Calculated properties

1. Sr2Ag2Se3 (space group C2/m): HSE06 hybrid DFT average distance from Sr to its 11 nearest neighbors 3.404 angstrom